Simulation summary

DFT-r2SCAN predicts that MnCo2Pt9 in P4/mmm has a nearest-neighbour bond length d(Co–Pt) of 2.73 angstrom, a shortest Pt–Pt bond length of 2.73 angstrom and a nearest-neighbour bond length d(Mn–Pt) of 2.74 angstrom. r2SCAN+rVV10 gives antiperovskite Ba$_{3}$SnO in Pm$\bar{3}$m, cubic an average Bader charge of Ba of 1.22 e, an average Bader charge of Sn of -2.16 e and an average Bader charge of O of -1.49 e. DFT-HSE06 predicts that BaY$_{2}$S$_{4}$ in Cmcm, orthorhombic has a theoretical band gap of 2.19 eV. DFT-r2SCAN predicts that K$_{3}$NaAg$_{2}$H$_{6}$ in P$\bar{3}$m1, trigonal has an average Bader charge of K of 0.80 e, an average Bader charge of Na of 0.84 e, an average Bader charge of Ag of -0.05 e and an average Bader charge of H of -0.53 e. DFT-r2SCAN predicts that Nb$_{5}$B$_{2}$As in I4/mcm, tetragonal has a number of electrons in occupied 4p states per As atom of 3.5 and a centroid of the occupied As 4p PDOS (E$_{F}$ = 0) of -4.94 eV. DFT-r2SCAN gives Mg$_{2}$CuAu$_{8}$ in Immm, orthorhombic an average Bader charge of Mg of 1.65 e, an average Bader charge of Cu of 0.38 e and an average Bader charge of Au of -0.46 e. DFT-r2SCAN predicts that Rb2MoO4 in C2/m has a C$_{44}$ of 6.6 GPa, a C$_{55}$ of 5.4 GPa, a C$_{66}$ of 9.5 GPa, a C$_{15}$ of 1.0 GPa, a C$_{25}$ of 1.9 GPa and a C$_{35}$ of 2.5 GPa. DFT-r2SCAN gives K$_{3}$Na$_{2}$TcO$_{6}$ in C2/m, monoclinic an energy offset between the first and second valence bands of 0.00 eV. DFT-r2SCAN gives NbNiRhIr in Pmmm, orthorhombic a ρλ figure of merit along the worst transport axis of 18.7 ×10⁻¹⁶ Ω m² and a current spin polarization of -29 %. DFT-r2SCAN predicts that BaNiSn$_{2}$ in Cmmm, orthorhombic has a shortest Ni–Ni bond length of 2.47 angstrom, a nearest-neighbour bond length d(Ni–Sn) of 2.58 angstrom and a nearest-neighbour bond length d(Ba–Sn) of 3.54 angstrom. DFT-r2SCAN gives RhPt$_{2}$Au in P4/mmm, tetragonal an electronic DOS at the Fermi energy of 0.78 per eV per atom. DFT-r2SCAN predicts that matlockite-type europium oxide chloride has a σ$_{abs}$/V for a small spherical nanoparticle in water at λ = 400–700 nm of 4.6 μm²/μm³ and a σ$_{abs}$/V for a small spherical nanoparticle in water at λ = 700–1350 nm of 3.4 μm²/μm³. r2SCAN+rVV10 gives C$_{11}$H$_{12}$N$_{2}$O$_{2}$ in P$\bar{1}$, triclinic a mean atomic volume of 8.6 Å3/atom. DFT-HSE06 gives SrLa$_{2}$IrO$_{6}$ in P2$_{1}$/c, monoclinic a size of the largest magnetic moment inside any iridium atomic sphere of 0.53 Bohr magnetons. r2SCAN+rVV10 gives C$_{7}$H$_{7}$N$_{2}$NdO$_{8}$ in P$\bar{1}$, triclinic an effective electron mass at 3° to the a direction of 2.5 m0, an electron effective mass at 2° from the normal to the ab plane of 15 m0 and an electron effective mass m$_{e}$* (11° off the b-axis) of 42 m0. r2SCAN+U shifted to the HSE06 gap predicts that Sr$_{5}$Mn$_{5}$O$_{13}$ in P4/m, tetragonal has a refractive index in the long-wavelength limit of 2.39, a high-frequency dielectric constant of 5.72, an index of refraction n for 589 nm light of 2.94, a long-wavelength birefringence of 0.256, an optical birefringence at 589 nm of 1.101 and an energy at which direct absorption first reaches 1 per micrometre of 2.03 eV. r2SCAN+U+rVV10 predicts that Rb$_{2}$VI$_{4}$Br$_{2}$ in C2/m, monoclinic has a nearest-neighbour bond length d(V–Br) of 2.39 angstrom, a nearest-neighbour bond length d(V–I) of 2.79 angstrom and a nearest-neighbour bond length d(Rb–Br) of 3.63 angstrom. r2SCAN+rVV10 gives Y$_{2}$IrTe in R$\bar{3}$m, rhombohedral a DOS at E$_{F}$ with SOC of 0.66 per eV per atom. DFT-r2SCAN gives thallium(I) hexafluoroarsenate in R$\bar{3}$, rhombohedral a density of states effective mass for electrons of 2.0 m0, a conduction band effective density of states N$_{c}$ at 300 K of 7e+19 per cm³, an energy offset of the second conduction band from the first of 2.25 eV, a hole eff. mass of 4.0 m0, a valence band DOS mass of 13 m0 and a VB effective density of states at 300 K of 1.2e+21 per cm³. DFT-r2SCAN predicts that NbMn4Al in F-43m has a mean atomic volume of 13.4 Å3/atom. DFT-r2SCAN predicts that Ni$_{2}$PtAu in P4/mmm, tetragonal has an interband ε$_{2}$ averaged over 800–2500 nm of 52. DFT-r2SCAN gives CaCu$_{2}$F$_{6}$ in C2/m, monoclinic a B/G of 2.81, a compressional wave velocity of 4.62 km/s, a speed of sound (transverse waves) of 2.27 km/s, an average sound speed v$_{avg}$ of 2.55 km/s, a Debye temperature T$_{D}$ of 319 K and a minimum phonon thermal conductivity of 0.90 W m⁻¹ K⁻¹. DFT-r2SCAN predicts that HfNi$_{5}$Pt$_{6}$ in Cmmm, orthorhombic has an electronic DOS at the Fermi energy of 0.86 per eV per atom. DFT-r2SCAN predicts that HfZrMnFe in F-43m has an electronic DOS at the Fermi energy of 1.05 per eV per atom.